Within DFT-PBEsol, a neutral missing Se atom (v_{Se}) (next to 1 Hf and 2 Zr) in a sheet of HfSe6TaZr (relative to the pure elements, supercell of 27 atoms) is found to have a formation energy of 2.66 eV.
Within MACE-MPA-0 (machine-learned potential), the neutral B interstitial (B_{i}) in Au (relative to the pure elements, supercell of 27 atoms) is found to have a formation energy of 1.65 eV.